| crystal | space group | system | functional | remark | result |
|---|---|---|---|---|---|
| Cr₅V₃ | P4/mmm | biaxially strained by +2% in the (110) plane, cell otherwise fixed | rMS-RPBEl | - | density of states within about 0.2 eV of the Fermi level 0.645 states/eV per atom |
| fcc Rh | - | [110] axis strained uniaxially by -1% | r2SCAN-L | - | density of states within about 0.2 eV of the Fermi level 1.385 states/eV per atom; mean Fermi velocity 5.814 10⁵ m/s; energy relative to the unstrained cell 1.950 meV/atom; uniaxial stress, positive in tension -4.350 GPa |
| In₃Ti₄V | I4/mmm | [100] axis strained uniaxially by +3% | HSE06 | - | density of states within about 0.2 eV of the Fermi level 0.313 states/eV per atom; energy relative to the unstrained cell 5.001 meV/atom; uniaxial stress, positive in tension 3.252 GPa |
| AlCNi₂Ru | P4/mmm | - | HSE06 | - | density of states within about 0.2 eV of the Fermi level 0.305 states/eV per atom |
| C₂Eu | C2/c | - | r2SCAN | - | density of states within about 0.2 eV of the Fermi level 1.894 states/eV per atom; spin polarisation near the Fermi level 95.90 %; shear modulus (Hill average) 28.34 GPa; Young's modulus (Hill average) 72.04 GPa; largest spin moment on one atom 6.666 μB; Poisson's ratio (Hill average) 0.271 |
| TaWMoCo5 | Amm2 | - | PBEsol | - | density of states within about 0.2 eV of the Fermi level 1.028 states/eV per atom; spin polarisation near the Fermi level 7.45 %; shear modulus (Hill average) 107.4 GPa; Young's modulus (Hill average) 285.0 GPa; largest spin moment on one atom 0.508 μB; Poisson's ratio (Hill average) 0.326 |
| CuTa₄W₅ | P4/mmm | - | LDA (VWN) | - | density of states within about 0.2 eV of the Fermi level 0.572 states/eV per atom |
| W2PtAl3 | R-3m | on the lattice of Ta2PtAl3 | WC | - | density of states within about 0.2 eV of the Fermi level 0.466 states/eV per atom |
| Co2Pt7 | P-31m | on the lattice of Rh2Pt7 | BLYP | - | density of states within about 0.2 eV of the Fermi level 1.222 states/eV per atom; spin polarisation near the Fermi level -39.86 %; largest spin moment on one atom 2.022 μB |
| S₂Se₂SnTi | Cm | -2.4% strain along [010], no Poisson relaxation | r2SCAN | - | density of states within about 0.2 eV of the Fermi level 0.180 states/eV per atom |
| Si₅Sn | Cmmm | - | AM05 | - | density of states within about 0.2 eV of the Fermi level 0.464 states/eV per atom |
| Mo2ReS4Se2 | P3m1 | - | LDA (VWN) | - | density of states within about 0.2 eV of the Fermi level 0.282 states/eV per atom |
| NbMnNiAl | F-43m | - | PBEsol | - | density of states within about 0.2 eV of the Fermi level 0.826 states/eV per atom; mean Fermi velocity 2.754 10⁵ m/s; shear modulus (Hill average) 64.32 GPa; Young's modulus (Hill average) 174.7 GPa; elastic constant C11 247.4 GPa; elastic constant C12 184.2 GPa |
| Ta₅V₂ | I4/mmm | - | PBEsol | - | density of states within about 0.2 eV of the Fermi level 1.397 states/eV per atom |
| CoNi₅Pt₂ | Cmmm | at the lattice parameters of CoFe₂Ni₅ | PBEsol | - | density of states within about 0.2 eV of the Fermi level 1.286 states/eV per atom; spin polarisation near the Fermi level -57.30 %; largest spin moment on one atom 1.566 μB |
| Hf3FeIr2 | P4/mmm | - | LDA | doubtful | density of states within about 0.2 eV of the Fermi level 0.855 states/eV per atom |